Calculated properties

m-HfO₂, N_O-Ca_Hf, charge 0, spin 1/2, on the O site with 3 Hf at a mean 2.08 Å, about C1 symmetry, nucleus: Hf with 6 O at 2.05 to 2.25 Å and 1 N at 2.40 Å, 2.4 Å from the atom with the most spin; DD-PBE0 on HSE06 geometries (remark: the isotropic part lacks core polarization); ¹⁷⁷Hf Fermi contact hyperfine interaction -9.62 MHz; ¹⁷⁷Hf anisotropic hyperfine parameter b (A∥ = a + 2b) 1.47 MHz